Computed values

Calculations on a surface Hf atom (bonded to 6 O; 1.3 Å below the surface's top heavy atom; one of 2 alike) of bare a-HfO₂ with r²SCAN ΔSCF on r²SCAN+rVV10 geometries (remark: its lab check passed, but had no case like this; one small patch, and a learned potential made the glass; its calibration, in a metal, may not carry over; less sure for a transition metal in a compound) yield a binding energy E_b of the hafnium 4f7/2 level with respect to the vacuum level on a scale anchored to one measured peak of 21.36 eV.